At the PBEsol at r2SCAN's lattice level, hafnium-site tungsten complexed with oxygen-site carbon in monoclinic hafnium oxide (charge 0, at a 3-fold site of O, C1 symmetry, local vibrational mode: the only one, mainly a stretch of W-C) (remark: its lab check passed, but had no case like this) shows a harmonic frequency of 1090 cm⁻¹.
At the PBEsol at r2SCAN's lattice level, oxygen-site nitrogen complexed with silicon-site carbon in α-quartz silica (charge -1, C1 symmetry, local vibrational mode: the 2nd highest of 4, in a phonon gap) (remark: its lab check passed, but had no case like this; the structure may be metastable in r2SCAN) shows a harmonic frequency of 982 cm⁻¹.
At the PBEsol level, the band of the bend of OH bonded to two Al (mixed with the bend of OH bonded to two Al and Hf; the higher in wavenumber of 2 such; 5 modes per cell) at the reacting site after the step O-H* + HfI4 → O-HfI3* + HI on hydroxylated (0001) surface of α-Al$_{2}$O$_{3}$ at a bridging OH coverage of 15.3 nm⁻² (cell area 1.4 nm²) (remark: such values missed their lab check in r2SCAN+rVV10; the product may have lower forms) shows a harmonic freq. (intensity-weighted avg.) of 870 cm⁻¹.
At the r2SCAN+rVV10 level, the band of the Sn-H stretch of SnH3 bonded to Si (the lower in wavenumber of 2 such; one mode per cell) at the reacting site after the step SnH4(g) → SnH3* + H* (at the two atoms of one dimer (bare Si and bare Si)) on silicon (001) (clean, 2x1 reconstruction) (cell area 2.4 nm²) (remark: the product may have lower forms) shows a harmonic vibrational frequency of 1858 cm⁻¹, an anharmonic vibrational frequency in the Morse approximation of 1789 cm⁻¹ and a harmonic frequency ω of the deuterated analog (D for H) of 1319 cm⁻¹.